DFT-r2SCAN run on CaFeSi (P4/nmm) finished: density of states at the Fermi level = 0.093 per eV per atom